DFT results

YScS2 (R-3m)
functional: DFT-r2SCAN
B0: 102 GPa

LiV2N3 (Cmcm)
functional: DFT-r2SCAN
B0: 118 GPa

Ba9Ge4O (I4/m)
functional: DFT-r2SCAN
B0: 27 GPa

Ca4Cd3Pb (I4/mmm)
functional: DFT-r2SCAN
B0: 36 GPa

Pd3CdH (Pm-3m)
functional: DFT-r2SCAN
B0: 156 GPa

AgSn2Se3 (P-3m1)
functional: r2SCAN+rVV10
B0: 65 GPa

ZrSeS (P3m1)
functional: r2SCAN+D4
B0: 32 GPa

Si3C (P-4m2)
functional: DFT-r2SCAN
B0: 131 GPa

Li3MgAu2 (P-3m1)
functional: DFT-r2SCAN
B0: 51 GPa

Cu2HgSiTe2Se2 (Fmm2)
functional: r2SCAN+rVV10
B0: 61 GPa

PbCu2Te2S (Imm2)
functional: DFT-r2SCAN
B0: 52 GPa

CuPdS2 (C2/m)
functional: DFT-r2SCAN
B0: 53 GPa

W2Fe3P (P63/mmc)
functional: DFT-r2SCAN
B0: 241 GPa

Ba3MgRu2O9 (P63/mmc)
functional: DFT-r2SCAN
B0: 118 GPa

Y5Sb3 (P63/mcm)
functional: DFT-r2SCAN
B0: 70 GPa

V5SiB2 (I4/mcm)
functional: DFT-PBEsol
B0: 240 GPa